Computed values

With r2SCAN+rVV10, we obtain for monoclinic SnCsTe$_{2}$ [C2/m] a formation energy of -0.70 eV/atom.
With r2SCAN, we obtain for triclinic Ti$_{15}$PtO$_{32}$ [P1] a formation energy of -3.14 eV/atom.
Calculations on triclinic Sb$_{2}$As$_{2}$OSe$_{2}$S$_{3}$ [P-1] with r2SCAN+D4 yield a formation energy of -0.39 eV/atom.
With r2SCAN+rVV10, we obtain for monoclinic WCrO$_{6}$ [C2/m] a formation energy of -1.94 eV/atom.